First-principles data

formula & symmetry & system & method & result \\
\hline
RbTiSe2(001) surface & No. 15 & 8.3 Å film & PBEsol+DMFT & largest local d moment surviving at long times in the paramagnet 1.097 μB; max. instantaneous d moment 1.693 μB \\
Mn3ZnC2 & P63/mmc & - & PBEsol+DMFT & largest local d moment surviving at long times in the paramagnet 1.813 μB; max. instantaneous d moment 2.504 μB \\
TiNb2Ga4 & No. 139 & - & PBEsol+DMFT & largest local d moment surviving at long times in the paramagnet 0.160 μB; max. instantaneous d moment 1.735 μB; quasiparticle mass renormalisation 1.164 \\
Sr3Co2O4Cl2 & - & thin film exposing the (101) face, about 8 Å thick, with Fe for the outermost Co & PBEsol+DMFT & largest local d moment surviving at long times in the paramagnet 3.805 μB; max. instantaneous d moment 3.832 μB \\